First-principles data

We ran GGA-PBE on Ni2Cu5 in C2/m and found that its energy of formation is 0.01 eV per atom.
Measurements on RuS2 (Pa-3) find a formation enthalpy of -49.2 kcal/mol (298 K). When RuS2 (ruthenium disulphide) in Pnnm, No. 58 is calculated with r²SCAN, the energy of formation is -0.70 eV per atom.